Simulation summary

Task: estimate the r2SCAN+rVV10 result for C13H19NO2 (P-1, #2).
Answer: formation energy -0.23 eV/atom

Task: estimate the r2SCAN+rVV10 result for C16H11Cl3O5 (P-1).
Answer: formation energy -0.34 eV/atom

Task: estimate the r2SCAN result for Ni3Zn (Cmmm).
Answer: formation energy -0.10 eV/atom

Task: estimate the r2SCAN result for KCu3F9 (Amm2, #38).
Answer: formation energy -1.96 eV/atom

Task: estimate the r2SCAN+U result for Ce2AcUO8 (Pmmm, #47).
Answer: formation energy -3.71 eV/atom

Q: What does r2SCAN+U give for RbCrMo2O8 (P-3m1, #164)?
A: The formation energy is -2.13 eV/atom.

Q: What does r2SCAN+rVV10 give for C36H20F8N4O8 (P-1, #2)?
A: The formation energy is -0.41 eV/atom.

Q: What does r2SCAN+rVV10 give for C18H38FeN14Ni (P-1, #2)?
A: The formation energy is -0.12 eV/atom.

Task: estimate the r2SCAN result for Mg14ZnSb (Amm2, #38).
Answer: formation energy -0.02 eV/atom

Task: estimate the r2SCAN result for Ni2BiAs (Pbcm, #57).
Answer: formation energy -0.12 eV/atom

Task: estimate the r2SCAN+rVV10 result for C26H36N4O6 (P-1, #2).
Answer: formation energy -0.28 eV/atom

Q: What does r2SCAN give for Y6Ag5 (Immm, #71)?
A: The formation energy is -0.23 eV/atom.